Simulation summary

Calculations on the 4H-SiC–Ba2Ga2O5 interface with r²SCAN (remark: a learned potential made the glass) yield a ρ (insulator) of 5.023 g/cc and an optical permittivity of the dielectric of 3.243.

Calculations on the tetragonal AlGaAs2(112) [zincblende (110)]/cubic SiGe(110) interface, fit 2 with r2SCAN+rVV10 with HSE06 band edges (remark: not checked against measurements) yield a valence-band offset (AlGaAs2 minus SiGe) of -0.62 eV and a conduction-band offset (AlGaAs2 minus SiGe) of 0.12 eV.

With r2SCAN+rVV10 with HSE06 band edges, we obtain for the hexagonal Hf5Si3(10-10)/cubic SrTiO3(110) contact (remark: this method failed a lab check: a barrier's change between two metals on one substrate) an electron Schottky barrier of 0.08 eV and a hole Schottky barrier of 3.25 eV.

With r2SCAN with HSE06 band edges, we obtain for a TiB2/AlAs(001) Schottky junction (remark: this method failed a lab check: a barrier's change between two contacts on one III–V crystal; this method failed a lab check: a barrier's change between two nitrides or other such compounds on Si or Ge) an electron Schottky barrier of 0.72 eV and a hole Schottky barrier of 1.27 eV.

Calculations on Pca21 HfO2(210) on Fm-3m Al(111) with r2SCAN+rVV10 (remark: an idealized interface; this method failed its lab check) yield an ion-clamped inverse interfacial capacitance Ci⁻¹ of 1.0 m²/F and a ΔEOT (frozen ions) of 0.4 angstrom.

With r2SCAN+rVV10, we obtain for Pm-3n Nb3Te(110) on Cmc21 Gd3GaO6(110) a closest atomic contact across the interface of 2.03 angstrom and an interface dipole barrier of 1.52 eV.

With r2SCAN+rVV10 with HSE06 band edges, we obtain for R-3m CaCN2(11-20) on P-3m1 La2O2S(01-11) a valence-band offset (CaCN2 minus La2O2S) of -0.06 eV and a conduction-band offset (CaCN2 minus La2O2S) of 0.71 eV.

Calculations on a CdI2-type PdTe2(0001)/tetragonal BaTiO3(100) stack with r2SCAN+rVV10 (remark: this method failed a lab check: work of separation) yield a work of separation per unit area of 0.44 J/m2.